- C3H3S2I (Fmm2, no. 42): r2SCAN+D4 crystal density 2.12 g/cm^3, decomposition energy ΔEd (compound minus competing phases) 179 meV/atom
- BrGdI5Y (P1, no. 1): r2SCAN+rVV10 crystal density 4.48 g/cm^3, decomposition energy ΔEd (compound minus competing phases) 77 meV/atom, cohesive energy per atom 3.79 eV atom⁻¹
- RbNb(AsO4)2 (C2/m): r²SCAN crystal density 3.75 g/cm^3, decomposition energy ΔEd (compound minus competing phases) -6 meV/atom, cohesive energy per atom 4.90 eV atom⁻¹
- Cl2HP (P-1, no. 2): r2SCAN+D4 crystal density 1.88 g/cm^3, decomposition energy ΔEd (compound minus competing phases) 67 meV/atom